First-principles data

* europium monosulfide (space group No. 225): DFT (PBE) (remark: doubtful) density of states within about 0.4 eV of the Fermi level 0.292 states/eV per atom, spin polarisation near the Fermi level 80.50 %
* PdZnAl4 (space group No. 166), Ga-on-Zn substitution, 1/4 substitution: DFT-LDA density of states within about 0.4 eV of the Fermi level 0.308 states/eV per atom
* LiMgPt4 (space group P-6), neutral Mg-on-Pt antisite (next to 2 Li, 2 Mg and 8 Pt), 36-atom cell: DFT (PBE) density of states within about 0.4 eV of the Fermi level 0.519 states/eV per atom
* HfMoSe3Te (space group No. 156), neutral Te-on-Hf antisite, calculated in a cell of 24 atoms: SCAN density of states within about 0.4 eV of the Fermi level 0.285 states/eV per atom